Calculated properties

detachment of the CCH2CH2CHCHCH2CH2CH ring from Rh(cyclo[CCH2CH2CHCHCH2CH2CH])* on Rh(100), with both the ring and Rh remaining adsorbed by harmonic transition-state theory on RPBE//rev-vdW-DF2 => log10 k_fwd (s⁻¹) at 200 °C -1.3, log10 k_fwd (s⁻¹) at 300 °C 1.3, log10 k_fwd (s⁻¹) at 400 °C 3.1, common logarithm of the rate constant of the back reaction in s⁻¹ per site, at 300 °C and unit coverages 4.9
surface step Ir(acac)3* → Ir(CH3C(O)CC(CH3)O)(acac)2* + H* on a slab of Ir(111) carrying 3.7 preadsorbed NH per nm², 1.61 nm² cell, acac: acetylacetonate by harmonic transition-state theory on r2SCAN+rVV10//rev-vdW-DF2 (remark: the same calculation in rev-vdW-DF2 missed its lab check on clean surfaces' barriers; the layer has a lower arrangement that the search missed; the layer rearranges into a higher form than its reference, and a lower one may exist; the search may have missed a lower arrangement of the layer; may be too fast, as any rise to the separated fragments isn't counted) => log10 k_fwd (s⁻¹) at 200 °C 7.6, log10 k_fwd (s⁻¹) at 300 °C 8.6, log10 k_fwd (s⁻¹) at 400 °C 9.3
RuCl2(CO)3* → RuCl(CO)3* + Cl* on Ru(0001) precovered with 7.9 CO/nm², in-plane cell area 1.02 nm² by harmonic transition-state theory on optB88-vdW//rev-vdW-DF2 (remark: the same calculation in rev-vdW-DF2 missed its lab check on clean surfaces' barriers; may be too fast, as any rise to the separated fragments isn't counted) => log10 k_fwd (s⁻¹) at 200 °C 10.4, log10 k_fwd (s⁻¹) at 300 °C 10.8, log10 k_fwd (s⁻¹) at 400 °C 11.0, log10 of the reactive sticking coefficient at 300 °C, neglecting site blocking by the layer 0.0
reaction of adsorbed CH3OH with adsorbed I to give adsorbed CH3O and adsorbed HI on Mo(110) pre-covered with 5.3 I atoms per nm², in-plane cell area 1.12 nm² by harmonic transition-state theory on optB88-vdW//rev-vdW-DF2 (remark: the same calculation in rev-vdW-DF2 missed its lab check on clean surfaces' barriers; the layer rearranges into a higher form than its reference, and a lower one may exist) => log10 of the forward rate coefficient in s⁻¹ per surface site at 200 °C, for unit coverages of the reactants 0.0, log10 of the forward rate coefficient in s⁻¹ per surface site at 300 °C, for unit coverages of the reactants 2.2, log10 of the forward rate coefficient in s⁻¹ per surface site at 400 °C, for unit coverages of the reactants 3.7, common logarithm of the rate constant of the back reaction in s⁻¹ per site, at 300 °C and unit coverages 6.8
the reaction TiCpCl3* → TiCl3* + (Cp)* on Si-terminated C54-TiSi2(111) precovered with 13.9 H per nm², 1.36 nm² cell by harmonic transition-state theory on r2SCAN+rVV10//rev-vdW-DF2 (remark: the same calculation in rev-vdW-DF2 missed its lab check on clean surfaces' barriers; the surface itself rearranges; may include a further rebuilding of the surface; the path may rise further; a lower path may have been missed; only an estimate, as no saddle converged; may be too fast, as any rise to the separated fragments isn't counted) => log10 k_fwd (s⁻¹) at 200 °C -9.9, log10 k_fwd (s⁻¹) at 300 °C -6.2, log10 k_fwd (s⁻¹) at 400 °C -3.5, log10 of the reactive sticking coefficient at 300 °C, neglecting site blocking by the layer -18.6
AlH2(CH2CHCH2)(ads) → AlH2(ads) + CH2CHCH2(ads) on NiAl(100) with Al termination by harmonic transition-state theory on RPBE//rev-vdW-DF2 (remark: the saddle has no imaginary mode on a rigid slab; the barrier may be too low, as DFT didn't follow the whole path) => log10 k_fwd (s⁻¹) at 200 °C 10.3, log10 k_fwd (s⁻¹) at 300 °C 10.7, log10 k_fwd (s⁻¹) at 400 °C 11.1, common logarithm of the rate constant of the back reaction in s⁻¹ per site, at 300 °C and unit coverages 5.1, log10 of the reactive sticking coefficient at 300 °C 0.0
the reaction Hf(N(CH3)2)3(NH)* → Hf(N(CH3)2)3N* + H* on Hf/N-terminated HfN(100) by harmonic transition-state theory on RPBE//rev-vdW-DF2 => log10 k_fwd (s⁻¹) at 200 °C -3.6, log10 k_fwd (s⁻¹) at 300 °C -0.8, log10 k_fwd (s⁻¹) at 400 °C 1.2, common logarithm of the rate constant of the back reaction in s⁻¹ per site, at 300 °C and unit coverages -1.2